Computed values

Within PBEsol+DMFT, tetragonal CoGa2Ni (P4/mmm) is found to have a largest persistent d-electron local moment in the paramagnet of 0.387 μB, a largest unscreened (instantaneous) d-shell local moment of 1.402 μB and a mass enhancement factor of 1.565. Within DFT-HSE06, anhydrous copper nitroprusside (C5CuFeN6O) (-1.2% (001) biaxial strain) is found to have a total magnetic moment per atom of 0.07 μB/atom. monoclinic BrS2Sb2ScSe2 (C2/m) (-2% [010] uniaxial strain) was studied in HSE06+D3(BJ), where its volume per atom equals 23.4 Å³ per atom. tetragonal AlBGaInSb4 (I-4) was studied in DFT-PBEsol, where its harmonic average of the effective mass of holes over crystal directions equals 0.086 mₑ, its arithmetic mean of the Voigt and Reuss shear moduli equals 33.09 GPa, its E_VRH equals 83.55 GPa, its c11 equals 91.21 GPa and its c12 equals 43.01 GPa. Within WC, trigonal C6HfSi2Ti3 (P3m1) is found to have a ΔE_f of -0.10 eV/atom. monoclinic Ca4CdMgPd4 (C2/m) was studied in SOGGA, where its near-Fermi-level density of states (DOS, window half-width ≈ 0.4 eV) equals 0.427 states/eV per atom. Within optPBE-vdW, trigonal ordered Sn1.5Si1.5Pb (P3m1) (+1% (10-10) biaxial strain) is found to have an E_strained − E_unstrained of 1.626 meV atom⁻¹. BeLi2SnS4 (I-4) was studied in DFT-PBEsol, where its effective mass of electrons equals 0.43 mₑ. tetragonal RuSn3Sr (I4mm) was studied in OFR2, where its near-Fermi-level density of states (DOS, window half-width ≈ 0.2 eV) equals 0.707 states/eV per atom. Within DFT-HSE06, Ta5Rh (P4/mmm) (-1% biaxial strain in the (001) plane) is found to have a volume per atom of 17.1 Å³ per atom. Within r2SCAN+D3(BJ), tetragonal Au2MgS4 (I41/a) is found to have an effective mass of electrons of 1.14 mₑ. double perovskite Ba2O6ScTa (Fm-3m) was studied in DFT-PBEsol, where its arithmetic mean of the Voigt and Reuss shear moduli equals 100.3 GPa, its E_VRH equals 249.8 GPa, its c11 equals 308.1 GPa, its c12 equals 90.38 GPa and its c44 equals 95.06 GPa.